First-principles data

HSEsol gives Va$_\text{Si}^{0}$ (site 7 of 8) in SnGeSi$_4$ in P3m1, #156 (36-atom cell) a density of states within about 0.4 eV of the Fermi level of 0.111 states/eV per atom.
DFT-PBEsol predicts that Ag$_2$SiTe$_3$ in Cmc2$_1$, #36 has a volume of 29 Å³ per atom.
AM05 predicts that Te$_\text{Br}$ (2-fold site) in potassium tribromide in R$\bar{3}$m, #166 (1 in 24) (remark: doubtful: it includes the strain energy of another functional's geometry) has a substitution energy of 1.1 eV.
DFT-PBEsol predicts that NiAuSn6 in C2/m has a volume of 25 Å³ per atom.